Simulation summary

wurtzite ZnO (space group P63mc), Fe on Zn's site, charge +1, 5 unpaired electrons, no free-carrier scattering, averaged over directions by PBEsol (partly with r2SCAN force constants) + T-matrix and Boltzmann transport (remark: the same calculation in r2SCAN missed its lab check on dopants that give free carriers; the defect's scattering is probably a little low; leaves out scattering by the defect's spin or reorientation) => defect concentration for a 10% reduction in lattice thermal conductivity at 300 K 1.5e+20 per cm³
α-Ga2O3 (space group R-3c), Mg on Ga's site, charge -1, no free-carrier scattering, averaged over directions by PBEsol (partly with r2SCAN force constants) + T-matrix and Boltzmann transport (remark: the same calculation in r2SCAN missed its lab check on dopants that give free carriers; the defect's scattering is probably a little low) => defect concentration for a 10% reduction in lattice thermal conductivity at 300 K 3.9e+20 per cm³
monoclinic ZrO2 (space group P21/c), Al on Zr's site, charge -1, no free-carrier scattering, averaged over directions by PBEsol (partly with r2SCAN force constants) + T-matrix and Boltzmann transport (remark: the same calculation in r2SCAN missed its lab check on dopants that give free carriers; the defect's scattering is probably a little low; the host's anharmonic force constants fit less well than usual) => defect concentration for a 10% reduction in lattice thermal conductivity at 300 K 8.5e+19 per cm³
cubic C (space group Fd-3m, no. 227), substitutional bismuth, q = +1, without phonon-carrier scattering by HSE06 (partly with r2SCAN force constants) + T-matrix and Boltzmann transport (remark: the same calculation in r2SCAN missed its lab check on dopants that give free carriers; from a small supercell, whose images affect the defect strongly) => defect concentration for a 10% reduction in lattice thermal conductivity at 300 K 8.9e+17 per cm³, defect concentration for a 50% reduction in lattice thermal conductivity at 300 K 1.4e+19 per cm³
bixbyite In2O3 (space group Ia-3), Li on In's site, C2-symmetric In site, charge -2, no free-carrier scattering by HSE06 (partly with r2SCAN force constants) + T-matrix and Boltzmann transport (remark: the same calculation in r2SCAN missed its lab check on dopants that give free carriers; the defect's scattering is probably a little low; the change in the bonds probably reaches beyond the atoms calculated; rough, as an atom is too loosely held to be harmonic) => defect concentration for a 10% reduction in lattice thermal conductivity at 300 K 3.6e+19 per cm³, defect concentration for a 50% reduction in lattice thermal conductivity at 300 K 6e+20 per cm³
AlAs, phosphorus substituting for aluminum, q = +2, without phonon-carrier scattering by HSE06 (partly with r2SCAN force constants) + T-matrix and Boltzmann transport (remark: the same calculation in r2SCAN missed its lab check on dopants that give free carriers; the defect's scattering is probably a little low) => defect concentration for a 10% reduction in lattice thermal conductivity at 300 K 1.1e+19 per cm³, defect concentration for a 50% reduction in lattice thermal conductivity at 300 K 1.7e+20 per cm³
rhombohedral ZnInGaO₄ (space group R3m, no. 160), titanium substituting for gallium, ordered structure, charge state +1, phonon-carrier scattering neglected, directionally averaged by HSE06 (partly with r2SCAN force constants) + T-matrix and Boltzmann transport (remark: the same calculation in r2SCAN missed its lab check on dopants that give free carriers; the defect's scattering is probably a little low; the real, disordered material conducts heat much less well) => defect concentration for a 10% reduction in lattice thermal conductivity at 300 K 4e+20 per cm³
3C-SiC (space group F-43m), interstitial H, charge -1, no free-carrier scattering by r2SCAN + T-matrix and Boltzmann transport (remark: this method missed its lab check on dopants that give free carriers; the defect's scattering is probably a little low; may not be converged in the phonon mesh) => defect concentration for a 10% reduction in lattice thermal conductivity at 300 K 1.1e+19 per cm³, defect concentration for a 50% reduction in lattice thermal conductivity at 300 K 3.1e+20 per cm³
GaN, silver substituting for gallium, direction-averaged, defect charge -2, carrier-phonon scattering not included by r2SCAN + T-matrix and Boltzmann transport (remark: this method missed its lab check on dopants that give free carriers; the defect's scattering is probably a little low) => defect concentration for a 10% reduction in lattice thermal conductivity at 300 K 2.7e+18 per cm³, defect concentration for a 50% reduction in lattice thermal conductivity at 300 K 5e+19 per cm³
zinc-blende BP (space group F-43m, no. 216), aluminum at an interstitial site, q = +3, without phonon-carrier scattering by PBEsol (partly with r2SCAN force constants) + T-matrix and Boltzmann transport (remark: the same calculation in r2SCAN missed its lab check on dopants that give free carriers; from a small supercell, whose images affect the defect strongly) => defect concentration for a 10% reduction in lattice thermal conductivity at 300 K 6.1e+18 per cm³, defect concentration for a 50% reduction in lattice thermal conductivity at 300 K 9.3e+19 per cm³
MgO, lead substituting for magnesium, electrically neutral by r2SCAN + T-matrix and Boltzmann transport (remark: this method missed its lab check) => defect concentration for a 10% reduction in lattice thermal conductivity at 300 K 1.2e+19 per cm³, defect concentration for a 50% reduction in lattice thermal conductivity at 300 K 2e+20 per cm³
Ge, magnesium at an interstitial site, q = +2, without phonon-carrier scattering by r2SCAN + T-matrix and Boltzmann transport (remark: this method missed its lab check on dopants that give free carriers) => defect concentration for a 10% reduction in lattice thermal conductivity at 300 K 3.6e+19 per cm³